Computed values

Na4NiTeO6 (No. 2) by r2SCAN+U => stiffness matrix element C44 49.0 GPa, stiffness matrix element C55 66.5 GPa, stiffness matrix element C66 45.6 GPa, stiffness matrix element C14 4.0 GPa, stiffness matrix element C15 0.7 GPa, stiffness matrix element C16 -5.4 GPa
C4H4CdCl2N6 (C2/c) by r2SCAN+rVV10 => stiffness matrix element C11 27.2 GPa, stiffness matrix element C12 14.1 GPa, stiffness matrix element C13 19.1 GPa, stiffness matrix element C22 19.0 GPa, stiffness matrix element C23 15.1 GPa, stiffness matrix element C33 41.7 GPa
Bi6VO12 (No. 148) by r2SCAN meta-GGA => stiffness matrix element C11 123 GPa, stiffness matrix element C12 73.5 GPa, stiffness matrix element C13 49.8 GPa, stiffness matrix element C33 183 GPa, stiffness matrix element C44 27.6 GPa, stiffness matrix element C14 14.9 GPa
HfRh2Pd (P4/mmm) by r2SCAN meta-GGA => stiffness matrix element C11 328 GPa, stiffness matrix element C12 165 GPa, stiffness matrix element C13 178 GPa, stiffness matrix element C33 322 GPa, stiffness matrix element C44 141 GPa, stiffness matrix element C66 137 GPa
BaRuO4F (No. 2) by r2SCAN meta-GGA => stiffness matrix element C24 6.2 GPa, stiffness matrix element C25 2.2 GPa, stiffness matrix element C26 -0.2 GPa, stiffness matrix element C34 0.6 GPa, stiffness matrix element C35 -4.2 GPa, stiffness matrix element C36 3.6 GPa
Nb7As4 (No. 12) by r2SCAN meta-GGA => stiffness matrix element C11 300 GPa, stiffness matrix element C12 143 GPa, stiffness matrix element C13 146 GPa, stiffness matrix element C22 278 GPa, stiffness matrix element C23 129 GPa, stiffness matrix element C33 302 GPa
LaScHfIr2 (No. 119) by r2SCAN meta-GGA => stiffness matrix element C11 139 GPa, stiffness matrix element C12 124 GPa, stiffness matrix element C13 103 GPa, stiffness matrix element C33 173 GPa, stiffness matrix element C44 1.7 GPa, stiffness matrix element C66 34.0 GPa
CsUF6 (No. 148) by r2SCAN+U => stiffness matrix element C11 34.2 GPa, stiffness matrix element C12 10.0 GPa, stiffness matrix element C13 2.6 GPa, stiffness matrix element C33 30.0 GPa, stiffness matrix element C44 3.1 GPa, stiffness matrix element C14 -2.4 GPa
Zr10Al6O (P-31m) by r2SCAN meta-GGA => stiffness matrix element C11 195 GPa, stiffness matrix element C12 85.9 GPa, stiffness matrix element C13 83.8 GPa, stiffness matrix element C33 111 GPa, stiffness matrix element C44 61.9 GPa, stiffness matrix element C15 8.7 GPa
Ti3AlC (No. 63) by r2SCAN meta-GGA => stiffness matrix element C11 303 GPa, stiffness matrix element C12 86.3 GPa, stiffness matrix element C13 86.4 GPa, stiffness matrix element C22 237 GPa, stiffness matrix element C23 73.7 GPa, stiffness matrix element C33 323 GPa
NiIrSe4 (No. 12) by r2SCAN+rVV10 => stiffness matrix element C44 52.9 GPa, stiffness matrix element C55 40.1 GPa, stiffness matrix element C66 22.6 GPa, stiffness matrix element C15 -17.7 GPa, stiffness matrix element C25 -13.3 GPa, stiffness matrix element C35 -34.3 GPa
AuGeSb (No. 5) by r2SCAN+rVV10 => stiffness matrix element C46 -12.0 GPa